At the PET-OMat-S (machine-learned potential) level, Ru₁₀Cu₂MoW₃ [#123] (remark: without LO-TO splitting) shows a highest Γ-point phonon frequency of 224 1/cm. According to PET-OMat-S (machine-learned potential), Ga₅PdLa₃ [#189] (remark: without LO-TO splitting) has a highest Γ-point phonon frequency of 155 1/cm.